DFT results

| formula | space group | system | theory | remark | E_form [eV atom⁻¹] |
|---|---|---|---|---|---|
| barium molybdenum telluride (BaMo₃Te₃) | P6₃/m | - | r2SCAN+SOC | - | -0.7 |
| MgPd₈ intermetallic | I4/mmm | - | GGA-PBEsol | - | -0.2 |
| Ba₂SrIn₂As₃P | Cm | - | GGA-PBEsol | - | -0.8 |
| Mg₄WTe₃O₁₆ | C2 | - | r²SCAN | - | -2.1 |
| uranium tungsten carbide (UWC₂) | Pnma | - | GGA-PBEsol | - | -0.4 |
| CuZrP2 | P4/nmm | - | MS-B86bl | doubtful: it includes the strain energy of another functional's geometry | -0.8 |
| silver tetrathiophosphate | Pmn2₁ | - | PET-OMat-S (machine-learned potential) | - | -0.2 |
| LaNiBN | P4/nmm | - | r²SCAN | - | -1.1 |
| Ge2N2O | Cmc21 | - | GGA-PBEsol | - | -0.7 |
| lithium calcium zirconium arsenide (Li₂CaZrAs₄) | P4mm | - | r²SCAN | - | -0.9 |
| SrAuBi intermetallic | F4̄3m | - | r²SCAN | - | -0.8 |
| cesium copper zinc selenide (CsCuZnSe₂) | Cmme | - | PBEsol+D3 | doubtful: it includes the strain energy of another functional's geometry | -0.7 |
| Ge3C2 | Imm2 | - | GGA-PBEsol | - | 0.5 |
| tantalum tungsten arsenide (Ta₅WAs₆) | Amm2 | - | r²SCAN | - | -0.4 |
| beryllium zinc telluride (Be₃ZnTe₄) | P4̄3m | - | optPBE-vdW | - | -0.4 |
| WMoS2Se2 | Pmc21 | - | rev-vdW-DF2 | - | -0.8 |
| hafnium iridium germanide (HfIrGe) | P6₃mc | - | r²SCAN | - | -0.8 |
| Y₄Pt₄GaSn₅ intermetallic | P1 | - | r²SCAN | - | -0.9 |
| La₄YIn₅ intermetallic | P4/mmm | - | optB88-vdW | doubtful: it includes the strain energy of another functional's geometry | -0.5 |
| Sn₂GeSe₆ | C2/m | 2D form, 1-layer slab | r2SCAN+D3(BJ) | - | -0.3 |
| gallium aluminum phosphide (GaAl₂P₃) | P31m | - | SCAN+rVV10 | doubtful: it includes the strain energy of another functional's geometry | -0.6 |
| tantalum titanium vanadium carbide (Ta₃TiVC₅) | I4mm | - | r2SCAN+SOC | doubtful: it includes the strain energy of another functional's geometry | -0.8 |
| Cs4Pb4I7Cl5 | Pm | - | r2SCAN+D3(BJ) | doubtful: it includes the strain energy of another functional's geometry | -1.6 |
| Sc₅NiAg₄ intermetallic | P4/mmm | - | SOGGA | doubtful: it includes the strain energy of another functional's geometry | -0.3 |